## hydroxylated anatase TiO<sub>2</sub>(001) slab with 4.7 terminally bound OH per nm² of surface, C atom (bonded to H and 2 C; one of 3 alike) of intact adsorbed pyridine, coverage 0.78 per nm²
PBEsol ΔSCF on r2SCAN+rVV10 geometries results
remark: the real surface's full reconstruction is left out
core-level C 1s binding energy (from the vacuum level of the adsorbate-free surface, calibrated to one measured line): 290.68 eV

## hydroxyl-covered (0001) face of alpha-Al<sub>2</sub>O<sub>3</sub> bearing 15.3 bridged OH groups per square nanometre, C atom (in a molecule with no bond to the surface; bonded to 2 H, C and Ru; one of 2 alike) of intact adsorbed (2,4-dimethylpentadienyl)(ethylcyclopentadienyl)ruthenium, coverage 0.73 per nm²
PBEsol ΔSCF on r2SCAN+rVV10 geometries results
remark: its lab check passed, but had no case like this
core-level C 1s binding energy (from the vacuum level of the adsorbate-free surface, calibrated to one measured line): 288.12 eV

## fluorinated monoclinic HfO<sub>2</sub>(-111) surface (18.3 F/nm²), C atom (bonded to O and W; one of 6 alike) of intact adsorbed W(CO)6, coverage 0.76 per nm²
PBEsol ΔSCF on r2SCAN+rVV10 geometries results
remark: its lab check passed, but had no case like this; the surface is metastable, as it has a lower form; a bond of the surface opens
core-level C 1s binding energy (from the vacuum level of the adsorbate-free surface, calibrated to one measured line): 293.22 eV

## α-cristobalite SiO<sub>2</sub>(101) slab with single (Q3) silanols at a coverage of 4.9 nm⁻², C atom (in C6H13O3V; bonded to 3 H and C; C-C 1.52 Å; one of 2 alike) of the adsorbed product of the step O-VO(OiPr)2* + H → O-VO(OiPr)(OCMe2)* + H2 (earlier: VO(OiPr)3 binds at O-H and loses OiPr as iPrOH), coverage 0.61 per nm²
r2SCAN ΔSCF on r2SCAN+rVV10 geometries results
remark: its lab check passed, but had no case like this; the product may have lower forms
core-level C 1s binding energy (from the vacuum level of the adsorbate-free surface, calibrated to one measured line): 289.78 eV

## Si<sub>3</sub>N<sub>4</sub>(0001) (β phase, NH<sub>2</sub>: 6.0 nm⁻², NH: 6.0 nm⁻²), C atom (in a molecule with no bond to the surface; bonded to 3 H and O; one of 3 alike) of intact adsorbed SiPh(OMe)3, coverage 0.67 per nm²
r2SCAN ΔSCF on r2SCAN+rVV10 geometries results
remark: its lab check passed, but had no case like this
core-level C 1s binding energy (from the vacuum level of the adsorbate-free surface, calibrated to one measured line): 291.28 eV

## OH-covered β-Ga<sub>2</sub>O<sub>3</sub>(010) (terminal hydroxyl density 5.8 nm⁻², bridging hydroxyl density 5.8 nm⁻²), C atom (in C2H6GaO3; bonded to 3 H and Ga) of the adsorbed product of the step O-GaMe2* + O3 → O-GaMe(OOOMe)* (earlier: GaMe3 binds at O-H and loses Me as CH4), coverage 0.73 per nm²
PBEsol ΔSCF on r2SCAN+rVV10 geometries results
remark: its lab check passed, but had no case like this; the product may have lower forms
core-level C 1s binding energy (from the vacuum level of the adsorbate-free surface, calibrated to one measured line): 289.51 eV

## bare (111) slab of bixbyite-phase In<sub>2</sub>O<sub>3</sub>, C atom (bonded to H and 2 C) of intact adsorbed acetylacetone (enol), coverage 0.56 per nm²
HSE06 ΔSCF on r2SCAN+rVV10 geometries results
remark: at best metastable, as a reacted form is lower
core-level C 1s binding energy (from the vacuum level of the adsorbate-free surface, calibrated to one measured line): 288.70 eV

## adsorbate-free Rh(111), C atom (bonded to O and Co, and to Rh of the surface; one of 3 alike) of intact adsorbed Co(CO)3(NO), coverage 1.01 per nm²
RPBE ΔSCF on r2SCAN+rVV10 geometries results
remark: its lab check passed, but had no case like this; at best metastable, as a reacted form is lower
core-level C 1s binding energy (from the Fermi level, calibrated to one measured line): 285.68 eV

## bare Si(100) in the p(2×2) buckled-dimer reconstruction, C atom (bonded to 3 C and N; C-C 1.52 to 1.53 Å, C-N 1.55 Å) of intact adsorbed SiH2(NHtBu)2, coverage 0.42 per nm²
HSE06 ΔSCF on r2SCAN+rVV10 geometries results
remark: its lab check passed, but had no case like this; at best metastable, as a reacted form is lower
core-level C 1s binding energy (from the vacuum level of the adsorbate-free surface, calibrated to one measured line): 291.66 eV

## adsorbate-free Cu(111), C atom (in C4H12N2Ti; bonded to 3 H and N; C-N 1.44 Å; one of 3 alike) of the adsorbed product of the step Ti(NMe2)3* → Ti(NMe2)2* + NMe2* (earlier: Ti(NMe2)4 dissociates at its bond to NMe2), coverage 1.14 per nm²
PBEsol ΔSCF on r2SCAN+rVV10 geometries results
remark: its lab check passed, but had no case like this; the product may have lower forms
core-level C 1s binding energy (from the Fermi level, calibrated to one measured line): 285.69 eV

## bare Ge(100) in the p(2×2) buckled-dimer reconstruction, C atom (in C5H5Mg; bonded to H, 2 C and Mg; one of 5 alike) of the adsorbed product of the step MgCp2 → Mg(C5H5)* + C5H5*, coverage 0.78 per nm²
r2SCAN ΔSCF on r2SCAN+rVV10 geometries results
remark: its lab check passed, but had no case like this; the product may have lower forms
core-level C 1s binding energy (from the vacuum level of the adsorbate-free surface, calibrated to one measured line): 289.00 eV

## Ru(0001) slab with an ordered (2×2) overlayer of O adatoms in threefold hcp positions (¼ monolayer), C atom (bonded to 4 C; one of 2 alike) of intact adsorbed 2,2,6,6-tetramethyl-3,5-heptanedione (enol), coverage 0.57 per nm²
PBEsol ΔSCF on r2SCAN+rVV10 geometries results
remark: its lab check passed, but had no case like this
core-level C 1s binding energy (from the Fermi level, calibrated to one measured line): 285.53 eV